DFT results

TaMo2S6, neutral Mo vacancy (site 1 of 2) in a sheet, 27-atom cell, from the pure elements by hybrid DFT (HSE06) (remark: doubtful: it includes the strain energy of another functional's geometry) → E$_{form}$ 7.51 eV
ScLi$_{3}$B$_{2}$O$_{6}$ (space group P2$_{1}$/c, monoclinic) by BLYP → calculated largest energy gap near the Fermi level 4.670 eV, calculated HOMO-LUMO gap 4.670 eV
Al$_{3}$Ni$_{2}$CoRu$_{2}$ (space group R3m, rhombohedral), (11$\bar{2}$0) face, 8.2 Å film by r²SCAN+rVV10 → density of states within about 0.2 eV of the Fermi energy 0.522 states/eV per atom, spin polarization near E$_{F}$ -23.31 %, maximum local spin moment 2.229 μ_B
FeMoBaP$_{2}$ (space group I$\bar{4}$m2, tetragonal) by DFT (PBEsol) → density of states within about 0.2 eV of the Fermi energy 0.641 states/eV per atom, spin polarization near E$_{F}$ -34.51 %, G$_{Hill}$ 39.63 GPa, E$_{Hill}$ 103.5 GPa, stiffness matrix element C11 134.5 GPa, stiffness matrix element C12 82.59 GPa